| formula | case | functional | remark | quadrupole coupling constant C_Q of ¹¹⁵In [MHz] |
|---|---|---|---|---|
| amorphous InGaZnO4 (cooled at 3 K/ps) | In atom (bonded to 6 O at 2.05 to 2.43 Å) (the lower in coupling of 2 such), defect-free, quenched sample 4 | LAK on r2SCAN geometries | such values missed their lab check, which had only other elements; a learned potential made the glass; the sign means little, as η is near 1 | -324 |